Computed values

In2B4SbAs5 (space group Cm, #8)
functional: PET-OMAD-S (machine-learned potential)
max. Γ phonon freq. (computed cell): 676.0 1/cm

mercury telluride HgTe (space group F-43m, #216), Sb incorporated on the Hg sublattice (SbHg), x_Sb = 6.25%
functional: r2SCAN
RI at 193 nm: 1.515
k at 193 nm: 2.006